barium yttrium oxide (Ba3Y4O9) in R3, no. 146, +2% biaxial strain in the (10-10) plane by PBEsol -> effective mass of electrons 0.51 m0
Nb3TeCl7 in P3m1, no. 156 by TASK -> effective mass of electrons 2.19 m0
gold bismuth fluoride (AuBi2F8) in C2/m, no. 12 by WC -> formation enthalpy -1.99 eV/atom
Cr3PtN in P-4m2 by OFR2 -> formation enthalpy -0.44 eV/atom
KTlBiH in P3m1 by HSE06 -> formation enthalpy -0.11 eV/atom
GaAl7P2As6 in Pm, no. 6 by GW (G0W0 from r2SCAN) -> theoretical energy band gap 2.22 eV
yttrium titanium hydride (YTiH6) in Fm-3m, no. 225 by r2SCAN -> DOS near E_F (about ±0.2 eV) 0.614 states/eV per atom, spin polarization around the Fermi energy 98.65 %, largest on-site spin moment 0.700 Bohr magnetons
Sc4SbTeSeS in P2/m, no. 10 by r2SCAN -> volume 22.1 A^3/atom
C16H2Br2F10N4 in P-1, no. 2, at 2 GPa by vdW-DF2 -> theoretical energy band gap 1.73 eV
LaFCl2 in R3m, no. 160 by SevenNet-0+D3(BJ) (machine-learned potential) -> formation enthalpy -3.13 eV/atom
ordered Hg0.75Zn0.25Te in Pc, no. 7 by r2SCAN -> mass per unit volume 7.254 g/cm^3, mean distance to the closest neighbouring atom 2.748 angstrom, unit cell dimension a 7.913 angstrom, unit-cell edge length b 9.142 angstrom, c-axis lattice parameter 7.896 angstrom, conventional unit cell angle β 109.3 degrees
LiZnSeH in R-3m, no. 166 by PBEsol+D3(BJ) (remark: doubtful: it relaxed to a cell whose proportions differ from the given one's by over 8%) -> orientationally averaged effective hole mass (harmonic average) 0.445 m0
barium strontium tin sulfide (BaSr4SnS6) in C2/m, no. 12 by r2SCAN -> median photon energy of the optical transitions 5.595 eV
In4AlPBi4 in Imm2, no. 44 by PET-OMAD-S (machine-learned potential) -> volume 33.5 A^3/atom
ruthenium titanium tantalum oxide (RuTiTaO6) in P42nm, no. 102, -1.5% biaxial strain in the (001) plane by BEEF-vdW -> DOS near E_F (about ±0.4 eV) 0.335 states/eV per atom, spin polarization around the Fermi energy -71.77 %, largest on-site spin moment 0.781 Bohr magnetons
barium iridium oxide (Ba3IrO6) in Fm-3m, no. 225 by PBEsol -> total magnetic moment per atom 0.27 μB/atom